formula & space group & case & theory & remark & electron effective mass [mₑ] & measured \\
\hline
YAB (YAl3B4O12) & R32 & at 8 GPa & HLE17 & doubtful & 3.86 & - \\
Cd5Mg3Se6Te2 & No. 160 & - & r²SCAN & - & 0.14 & - \\
KYCl2Br2 & No. 160 & - & r²SCAN & doubtful & 2.78 & - \\
Li2HgSnSSe3 & No. 8 & - & GGA-PBEsol & - & 0.14 & - \\
sodium barium arsenide (NaBaAs) & No. 189 & - & MS-B86bl & - & 0.22 & - \\
C12H14N4O6Cd & No. 2 & - & HSE06+D3(BJ) & - & 1.64 & - \\
MgB2S4 & No. 87 & - & r²SCAN & - & 0.60 & - \\
Sn2Cd3Se4Te & No. 44 & - & GGA-PBEsol & doubtful: the gap is so narrow that the bands may be inverted & 1.18 & - \\
NaBaSrO6At & No. 216 & - & MN15-L & - & 0.44 & - \\
scandium aluminum gallium phosphide (ScAl6GaP8) & No. 156 & - & r²SCAN & - & 2.38 & - \\
zinc mercury vanadium oxide (ZnHgV2O7) & No. 5 & C2 ordering, 33% unlike pairs & LDA+U & doubtful & 1.26 & - \\
C7H6N2 & P21 & at 0.5 GPa & r2SCAN+D3(BJ) & - & 2.76 & - \\
hexagonal zinc selenide & - & - & GLLB-SC & - & 0.12 & ZnSe (phase not stated): electron mass = 0.16 m_e (4.2 K, photoluminescence) \\
beryllium zinc selenide (BeZnSe2) & No. 26 & - & r²SCAN & - & 0.19 & - \\
HfSn3S7Se & R3m & - & rSCAN & - & 0.42 & - \\
Zn3SiS2F6 & No. 164 & - & r2SCAN+D3(BJ) & - & 0.45 & - \\
gallium aluminum antimonide (Ga2Al5Sb7) & No. 160 & - & HSE & - & 0.13 & - \\
TeSO4 & No. 15 & - & HSE06+D3 & doubtful & 2.03 & - \\
SrBa4Se4S & No. 71 & - & r²SCAN & doubtful & 0.42 & - \\
Au3Bi3Te5Se & No. 8 & - & HSE & - & 0.16 & - \\
ordered Mg0.5Zn0.5O & No. 122 & +1.5% biaxial strain parallel to (001), zero out-of-plane strain & LDA & - & 0.27 & - \\
fluorine & No. 69 & - & r2SCAN+rVV10 & - & 1.80 & - \\
PbZnTe2 & R3m & +1% biaxial strain in the (0001) plane & optB88-vdW & - & 0.20 & - \\
Al6Se5S & No. 156 & pressurized to 0.5 GPa & PBEsol+D3(BJ) & - & 0.47 & - \\